First-principles data

Calculations on Ag3Sc on top of a-Al2O3 with r²SCAN (remark: a learned potential made the glass) yield a vacuum work function of the electrode cleaved from the insulator of 3.40 eV and an unrelaxed W_ad of 1.81 J/m².

With r²SCAN, we obtain for Zr3Ti on top of a-ZrO2 (remark: a learned potential made the glass) a vacuum work function of the electrode cleaved from the insulator of 3.48 eV and an unrelaxed W_ad of 4.30 J/m².

With r²SCAN, we obtain for MoZr on top of a-Al2O3 (remark: a learned potential made the glass) a vacuum work function of the electrode cleaved from the insulator of 3.39 eV and an unrelaxed W_ad of 3.11 J/m².

With r²SCAN, we obtain for AlSi on top of a-ZrO2 (remark: a learned potential made the glass) a vacuum work function of the electrode cleaved from the insulator of 4.21 eV and an unrelaxed W_ad of 2.44 J/m².

Calculations on IrZn on amorphous HfO2 with r²SCAN (remark: a learned potential made the glass) yield a vacuum work function of the electrode cleaved from the insulator of 4.17 eV and an unrelaxed W_ad of 1.43 J/m².

With r²SCAN, we obtain for Co3Ba on amorphous Al2O3 (remark: a learned potential made the glass) a vacuum work function of the electrode cleaved from the insulator of 2.38 eV and an unrelaxed W_ad of 1.72 J/m².

Calculations on Bi on top of a-HfO2 with r²SCAN (remark: a learned potential made the glass) yield a vacuum work function of the electrode cleaved from the insulator of 4.11 eV and an unrelaxed W_ad of 0.226 J/m².

Calculations on IrNb on top of a-ZrO2 with r²SCAN (remark: a learned potential made the glass) yield a vacuum work function of the electrode cleaved from the insulator of 3.93 eV and an unrelaxed W_ad of 3.45 J/m².

Calculations on Ti3Pd on amorphous Al2O3 with r²SCAN (remark: a learned potential made the glass) yield a vacuum work function of the electrode cleaved from the insulator of 3.58 eV and an unrelaxed W_ad of 3.42 J/m².

Calculations on HfLa on amorphous ZrO2 with r²SCAN (remark: a learned potential made the glass) yield a vacuum work function of the electrode cleaved from the insulator of 2.85 eV and an unrelaxed W_ad of 3.51 J/m².

With r²SCAN, we obtain for AuCu on top of a-Al2O3 (remark: a learned potential made the glass) a vacuum work function of the electrode cleaved from the insulator of 4.61 eV and an unrelaxed W_ad of 0.788 J/m².

With r²SCAN, we obtain for AlNi on top of a-Al2O3 (remark: a learned potential made the glass) a vacuum work function of the electrode cleaved from the insulator of 4.27 eV and an unrelaxed W_ad of 1.44 J/m².

Calculations on Y on top of a-ZrO2 with r²SCAN (remark: a learned potential made the glass) yield a vacuum work function of the electrode cleaved from the insulator of 3.14 eV.

With r²SCAN, we obtain for FeZr on top of a-HfO2 (remark: a learned potential made the glass) a vacuum work function of the electrode cleaved from the insulator of 3.35 eV and an unrelaxed W_ad of 3.44 J/m².

With r²SCAN, we obtain for NbRe on amorphous ZrO2 (remark: a learned potential made the glass) a vacuum work function of the electrode cleaved from the insulator of 3.82 eV and an unrelaxed W_ad of 3.24 J/m².

With r²SCAN, we obtain for Sc3Zn on top of a-HfO2 (remark: a learned potential made the glass) a vacuum work function of the electrode cleaved from the insulator of 3.10 eV and an unrelaxed W_ad of 4.05 J/m².